First-principles data

Calculations on monoclinic Pd2AuAgCu2Sn2 (space group Pm) with WC yield a volume of 16.2 Å³ per atom.

With PBE+D3(BJ), we obtain for monoclinic Bi2Sb2STe5 (space group Pm) a mean distance from Te to its 3 nearest neighbours of 3.085 Å.

With DFT (PBEsol), we obtain for trigonal BaSr2Ti3O9 (space group P-3m1) a lattice constant a of 5.543 Å and a lattice constant c of 6.782 Å.

With RPBE, we obtain for the (111) facet of cubic W (space group Im-3m) (12.9-Å-thick slab) a density of states within about 0.2 eV of the Fermi level of 0.615 states/eV per atom.

Calculations on orthorhombic TaNbAsP (space group Imm2) with DFT (PBEsol) yield a volume of 16.3 Å³ per atom.

Calculations on trigonal Ga3PAsSb (space group P3m1) with DFT (PBEsol) yield a bulk modulus of 66 GPa.

With DFT (PBEsol), we obtain for tetragonal In3P2Sb (space group I-4m2) a lattice constant a of 4.311 Å, a lattice constant c of 18.25 Å, a density of 5.172 g/cm³, a mean distance to the nearest neighbour of 2.609 Å and a shortest distance between two atoms of 2.576 Å.

With MACE-MPA-0 (machine-learned potential), we obtain for rhombohedral Sc2AlInO6 (space group R3) a formation energy of -3.02 eV per atom.

Calculations on a neutral Mo vacancy in 3R-MoSe2 (space group R3m) (36-atom cell, Se-rich) with r2SCAN+rVV10 (remark: doubtful: it includes the strain energy of another functional's geometry) yield a formation energy of 3.75 eV.

With MACE-MPA-0 (machine-learned potential), we obtain for a neutral O vacancy defect (VO) (site 1 of 2) in rhombohedral Ga3AlO6 (space group R3) (relative to the pure elements, supercell of 40 atoms) a formation energy of 5.28 eV.

Calculations on a (0001) film of Ag (about 12 Å thick) with DFT (PBEsol) yield a calculated band gap of 0.00 eV.

With PBE+D3(BJ), we obtain for a neutral S vacancy defect (VS) in trigonal Mo2SSe2Te (space group P3m1) (relative to the pure elements, supercell of 24 atoms) a formation energy of 3.65 eV.

Calculations on the (11-20) facet of rhombohedral MgZnSSe (space group R3m) (6.0-Å-thick slab) with PET-OMAD-S+D3(BJ) (machine-learned potential) yield a surface energy of 0.69 J/m².

Calculations on the (11-20) facet of rhombohedral AlBAs2 (space group R3m) (7.4-Å-thick slab) with DFT (PBEsol) yield a mean distance to the nearest neighbour of 2.148 Å, a distance between the film's outermost nuclei of 6.546 Å and a shortest distance between two atoms of 2.047 Å.

With r2SCAN meta-GGA, we obtain for the (001) surface of Pb3S2Se (space group Immm) (19.0 Å film) an electron affinity of 4.00 eV.

With optB86b-vdW, we obtain for the (001) facet of NaCl-type LuBi (9.2-Å-thick slab) a work function of 4.00 eV.

Calculations on the (111) facet of L12 Fe3Ga (space group Pm-3m) (8.4-Å-thick slab) with DFT-LDA yield a density of states within about 0.2 eV of the Fermi level of 1.076 states/eV per atom, a spin polarisation near the Fermi level of 3.44 % and a largest spin moment on one atom of 1.996 μB.

Calculations on a neutral Nb vacancy defect (VNb) in trigonal NbMoC2 (space group P-3m1) (relative to the pure elements, supercell of 36 atoms) with r2SCAN meta-GGA yield a formation energy of 4.54 eV.

Calculations on the (010) facet of marcasite-type OsP2 (5.9-Å-thick slab) with WC yield a calculated smallest direct gap of 0.403 eV.

Calculations on the (110) facet of tetragonal AgCuAl2 (space group P4mm) (7.9-Å-thick slab) with SCAN (remark: doubtful: it includes the strain energy of another functional's geometry) yield a surface energy of 1.17 J/m².

With revTPSS, we obtain for neutral Se on the Hf site (SeHf) in monoclinic Hf2ZrS4Se2 (space group C2/m) (supercell of 27 atoms) a calculated widest gap near the Fermi level of 0.992 eV and a calculated gap between filled and empty levels of 0.992 eV.

Calculations on neutral La on the Al site (LaAl) in cubic MgLaAuAl (space group F-43m) (relative to the pure elements, supercell of 32 atoms) with optB88-vdW (remark: doubtful: it includes the strain energy of another functional's geometry) yield a formation energy of 1.09 eV.

With DFT (PBE), we obtain for a (100) film of WMoSi4 (thickness ≈ 8 Å, indexed as {001} in the underlying tetragonal cell, Al substituted for the outermost Si) a work function of 3.30 eV.

Calculations on MgZnO2 (space group P4/mmm) with DFT (PBE) yield a shear modulus (Hill average) of 88.18 GPa, a Young's modulus (Hill average) of 223.3 GPa, a highest zone-centre vibration of the computed cell of 483.4 cm⁻¹, an energy of mixing from ZnO and MgO in the Fm-3m structure of -5.248 meV/atom, a Poisson's ratio (Hill average) of 0.266 and a longitudinal speed of sound in a polycrystal of 7.371 km/s.

With r2SCAN meta-GGA, we obtain for Ga6AlIn5As3Sb9 (space group Cm) a volume of 29.8 Å³ per atom.

Calculations on the (100) facet of tetragonal Ga4AlP5 (space group I-4m2) (3.9-Å-thick slab) with PBE+D3(BJ) yield an electron affinity of 3.75 eV.

Calculations on a Mg dopant on a Si site (MgSi) (site 5 of 9) in trigonal GeSi3 (space group P3m1) (sublattice concentration 1/27) with HSE06 hybrid DFT (remark: doubtful: the moment doesn't fit the electron count, so bands are partly filled on this k-mesh) yield a calculated widest gap near the Fermi level of 0.277 eV, a calculated gap between filled and empty levels of 0.000 eV, a net spin moment of the cell of 0.500 μB and a largest spin moment on one atom of 0.099 μB.

With DFT (PBEsol), we obtain for the (11-20) facet of hexagonal Nb2CN (space group P-6m2) (8.9-Å-thick slab) a mean distance to the nearest neighbour of 2.138 Å, a distance between the film's outermost nuclei of 7.255 Å and a shortest distance between two atoms of 2.022 Å.

With RPBE, we obtain for an As dopant on a S site (AsS) (next to 3 Cd and 1 Zn) in trigonal CdZnSSe (space group P3m1) (sublattice concentration 1/8) (remark: doubtful: the moment doesn't fit the electron count, so bands are partly filled on this k-mesh) a net spin moment of the cell of 0.771 μB and a largest spin moment on one atom of 0.194 μB.

Calculations on the (11-20) facet of hexagonal CrN (space group P-6m2) (9.4-Å-thick slab) with r2SCAN+rVV10 yield a density of states within about 0.2 eV of the Fermi level of 0.858 states/eV per atom.

With r2SCAN meta-GGA, we obtain for rhombohedral KCrS2 (space group R-3m) a largest spin moment on one atom of 3.097 μB. In the lab, it shows an ordered moment of 3.04 μB (for Cr, powder neutron diffraction).

Calculations on A15 Nb3Ga (space group Pm-3n) with SCAN (remark: doubtful: it includes the strain energy of another functional's geometry) yield a formation energy of -0.27 eV per atom.